DFT results

| crystal | symmetry | system | method | remark | electronic density of states near the Fermi level (within about 0.2 eV) [states/eV per atom] |
|---|---|---|---|---|---|
| GeSSc | P4/nmm | in the YGeS lattice | LDA (VWN) | - | 0.388 |
| Ge$_{4}$HfLu | Pm | - | SCAN+rVV10 | doubtful: the cell isn't fully relaxed | 0.266 |
| GeSnS2Te2 | P3m1 | - | r2SCAN | - | 0.311 |
| AgCScY$_{2}$ | P4/mmm | - | LDA | - | 1.094 |